DFT results

Within r2SCAN, Rh2TeO6 (P42/mnm) is found to have a calculated electronic band gap of 0.1 eV.
Within r²SCAN+U, the Y 3d5/2 core level of Y2VO5 (C2/c) is found to have a VBM-referenced binding energy (BE) of 157.56 eV.
Within r²SCAN+rVV10, RbMnAs (P4/nmm) (for T = 300 K) is found to have a lattice thermal conductivity along the a axis within a single 100 nm grain of 4.0 W m⁻¹ K⁻¹, a κL along b in a single 100 nm grain of 4.0 W m⁻¹ K⁻¹ and a c-axis lattice thermal conductivity of a single 100 nm grain of 1.0 W m⁻¹ K⁻¹.
Within r²SCAN+rVV10, MgCdSeS (P3m1) (remark: without LO-TO splitting) is found to have a top zone-centre optical mode of 339 cm^-1.
Within r2SCAN, Ba2CaWO6 (C2/m) is found to have a percent change in lattice parameter a per 1% change in volume of 0.33, a per cent change in b-axis length for a unit-cell volume change of 1 per cent of 0.34 and a percentage change in lattice constant c for a volume change of 1% of 0.31.
YInF6 (Fm-3m) was studied in HSE06, where its electronic dielectric constant equals 1.89, its n equals 1.37, its n_max − n_min equals 0.000, its optical reflectivity at photon energies below Eg equals 0.025 and its electronic polarisability equals 8.32 Å³ per formula unit.
Within r²SCAN+U, MnGe2O6 (P42/mnm) is found to have a high-frequency edge of the phonon DOS of 831 cm^-1, an arithmetic mean of the phonon frequencies of 450 cm^-1, a TD derived from the average phonon frequency of 863 K, a width of the largest phonon bandgap of 58 cm^-1, an E_ZPE of 83.7 meV atom⁻¹ and a specific heat capacity at constant volume cV (T = 298 K) of 0.514 J/g·K.
Electrons in Ba3ZnTa2O9 (P-3m1) was studied in r²SCAN with spin–orbit coupling, where its highest power factor normalised by the relaxation time at 300 K with a Seebeck coefficient of magnitude no less than 100 microvolts per K equals 5.3 ×10¹⁰ W/(m K² s).